Computed values

| compound | space group | system | theory | result |
|---|---|---|---|---|
| strontium dialuminate (SrAl4O7) | C2/c | Se-on-Al substitution (Se_Al) (site 1 of 2), site fraction 1/8 | r2SCAN+D3(BJ)-ATM | substitution energy 9.3 eV |
| Mg6In2Ga | P-62m | - | PBEsol | mean density of states in a window of roughly ±0.2 eV centred on EF 0.362 states/eV per atom |
| MgLaAgIn | F-43m | - | HLE17 | mean density of states in a window of roughly ±0.4 eV centred on EF 1.032 states/eV per atom |
| YPd5Al | P4/mmm | - | AM05 | mean density of states in a window of roughly ±0.4 eV centred on EF 0.392 states/eV per atom |